Computed values

An O atom (bonded to 1 In and 2 Ga; 3.35 Å from the defect) at an O vacancy holding one H (charge +1; as H on metal; the missing O was bonded to 1 In, 1 Ga and 2 Zn; nearest metals Ga at 1.9 Å, In at 2.3 Å, Zn at 2.6 Å, Zn at 3.1 Å and In at 3.6 Å) in am-InGaZnO4 was studied in HSE06 on r2SCAN geometries (remark: such values missed their lab check; a learned potential made the glass; includes a lasting rearrangement of the glass), where its C_Q (e²qQ/h) of ¹⁷O equals 4.36 MHz.